compound & space group & system & theory & E$_{strained}$ − E$_{unstrained}$ [meV atom⁻¹] & shearing stress (τ) [GPa] \\
\hline
GeS2 & Fdd2 & +1.5% shear strain between [001] and [010] & GGA-PBEsol & 0.111 & 0.084 \\